First-principles data

r²SCAN gives the F-vacancy pair (F_O–V_O) in rutile (titania) (in the q = +3 charge state) (remark: such values missed their lab check) an initial-state ΔBE(O 1s) vs. defect-free crystal (single atom at r = 3.3 Å from defect center) of -0.01 eV, an initial-state ΔBE(O 1s) vs. defect-free crystal (single atom at r = 3.4 Å from defect center) of -0.01 eV, an initial-state O 1s core-level binding-energy shift relative to the perfect crystal (single atom 3.7 Å from the defect center, lower value of the 2 inequivalent sites at that distance) of -0.08 eV, an O 1s BE shift vs. defect-free bulk in the initial-state approximation (single atom 3.7 Å from the defect centre, higher-valued of 2 environments at this distance) of 0.00 eV, an initial-state ΔBE(O 1s) vs. defect-free crystal (single atom at r = 4.0 Å from defect center) of -0.02 eV and an initial-state ΔBE(O 1s) vs. defect-free crystal (single atom at r = 4.4 Å from defect center) of 0.46 eV. r²SCAN predicts that the Hf-O pair (Hf_Zr–O_i) in m-zirconium dioxide (in the q = -2 charge state) (remark: such values missed their lab check) has an initial-state ΔBE(O 1s) vs. defect-free crystal (single atom at r = 1.5 Å from defect center) of -0.75 eV, an initial-state ΔBE(O 1s) vs. defect-free crystal (single atom at r = 1.7 Å from defect center) of -1.15 eV, an initial-state ΔBE(O 1s) vs. defect-free crystal (single atom at r = 2.0 Å from defect center) of -0.29 eV, an initial-state ΔBE(O 1s) vs. defect-free crystal (single atom at r = 2.1 Å from defect center) of -0.36 eV, an initial-state ΔBE(O 1s) vs. defect-free crystal (single atom at r = 2.2 Å from defect center) of -0.28 eV and an initial-state ΔBE(O 1s) vs. defect-free crystal (single atom at r = 2.9 Å from defect center) of -0.50 eV. r²SCAN predicts that C on O's site next to Nb on Hf's site in monoclinic HfO2 [P21/c] (charge -1, on the O site with 4 Hf at 2.14 to 2.25 Å) (remark: such values missed their lab check) has an oxygen 1s initial-state chemical shift in binding energy, referenced to the perfect lattice and averaged over the 2 atoms in the lower-valued of 2 distinct sets lying 2.3 Å from the centre of the defect of -0.21 eV, an O 1s BE shift vs. defect-free bulk in the initial-state approximation (single atom 2.3 Å from the defect centre, higher-valued of 2 environments at this distance) of -0.03 eV, an initial-state ΔBE(O 1s) vs. defect-free crystal (single atom at r = 2.6 Å from defect center) of -0.01 eV, an initial-state ΔBE(O 1s) vs. defect-free crystal (single atom at r = 2.8 Å from defect center) of -0.13 eV, an initial-state O 1s core-level binding-energy shift relative to the perfect crystal (single atom 3.2 Å from the defect center, lower value of the 2 inequivalent sites at that distance) of -0.31 eV and an O 1s BE shift vs. defect-free bulk in the initial-state approximation (single atom 3.2 Å from the defect centre, higher-valued of 2 environments at this distance) of -0.20 eV. r²SCAN gives the C-Y pair (C_O–Y_Hf) in ordered Hf0.5Zr0.5O2 [Pc] (polar o-phase, (001) planes stacked Hf/Zr/Hf/Zr, q = -1, O site with 2 × d(Hf–O) of 2.12–2.24 Å and 2 × d(Zr–O) of 2.15–2.26 Å) (remark: such values missed their lab check) an initial-state ΔBE(O 1s) vs. defect-free crystal (single atom at r = 3.0 Å from defect center) of -0.46 eV, an initial-state ΔBE(O 1s) vs. defect-free crystal (single atom at r = 3.1 Å from defect center) of -0.21 eV, an initial-state ΔBE(O 1s) vs. defect-free crystal (single atom at r = 3.2 Å from defect center) of -0.40 eV, an initial-state ΔBE(O 1s) vs. defect-free crystal (single atom at r = 3.4 Å from defect center) of -0.23 eV and an initial-state ΔBE(O 1s) vs. defect-free crystal (single atom at r = 3.6 Å from defect center) of -0.31 eV. r²SCAN predicts that the Ge-Y pair (Ge_La–Y_La) in hexagonal lanthana (in the q = +1 charge state) (remark: such values missed their lab check) has an initial-state ΔBE(O 1s) vs. defect-free crystal (single atom at r = 4.4 Å from defect center) of -0.27 eV, an initial-state ΔBE(O 1s) vs. defect-free crystal (single atom at r = 5.0 Å from defect center) of 0.01 eV and an initial-state ΔBE(O 1s) vs. defect-free crystal (single atom at r = 5.2 Å from defect center) of -0.27 eV. r²SCAN predicts that the Y-H pair (Y_Ge–H_i) in hexagonal germania (in the q = 0 charge state) (remark: such values missed their lab check) has an initial-state ΔBE(O 1s) vs. defect-free crystal (single atom at r = 1.1 Å from defect center) of 0.89 eV, an initial-state ΔBE(O 1s) vs. defect-free crystal (single atom at r = 2.2 Å from defect center) of -1.37 eV, an initial-state ΔBE(Ge 2p) vs. defect-free crystal (single atom at r = 2.7 Å from defect center) of 0.41 eV, an initial-state ΔBE(O 1s) vs. defect-free crystal (single atom at r = 2.8 Å from defect center) of -1.41 eV, an initial-state chemical shift of the oxygen 1s binding energy, referenced to the perfect host, for the atom with the 3rd highest value among 3 distinct kinds located 3.1 Å from the centre of the defect of -1.38 eV and an initial-state O 1s core-level shift (ΔBE) from pristine bulk for one atom in the shell 3.1 Å from the defect center, ranked 2nd of the shell's 3 site classes by decreasing value of 0.23 eV. r²SCAN gives Ca on Ga's site next to interstitial Li in β-Ga2O3 [C2/m] (charge 0, on the Ga site with 6 O at 1.94 to 2.07 Å) (remark: such values missed their lab check) an initial-state ΔBE(O 1s) vs. defect-free crystal (single atom at r = 3.3 Å from defect center) of -0.91 eV, an initial-state ΔBE(O 1s) vs. defect-free crystal (single atom at r = 3.5 Å from defect center) of -0.83 eV, an initial-state ΔBE(O 1s) vs. defect-free crystal (single atom at r = 4.2 Å from defect center) of -0.52 eV and an initial-state ΔBE(O 1s) vs. defect-free crystal (single atom at r = 4.4 Å from defect center) of 0.14 eV. r²SCAN gives the C-Y pair (C_Al–Y_Al) in sapphire (aluminum oxide) (in the q = -1 charge state) (remark: such values missed their lab check) an initial-state ΔBE(O 1s) vs. defect-free crystal (single atom at r = 1.1 Å from defect center) of 0.87 eV, an initial-state ΔBE(O 1s) vs. defect-free crystal (single atom at r = 1.8 Å from defect center) of 0.88 eV, an initial-state ΔBE(O 1s) vs. defect-free crystal (single atom at r = 2.1 Å from defect center) of -1.99 eV, an initial-state ΔBE(O 1s) vs. defect-free crystal (single atom at r = 2.3 Å from defect center) of 0.99 eV, an initial-state ΔBE(O 1s) vs. defect-free crystal (single atom at r = 2.4 Å from defect center) of -1.19 eV and an initial-state ΔBE(O 1s) vs. defect-free crystal (single atom at r = 2.6 Å from defect center) of -0.50 eV.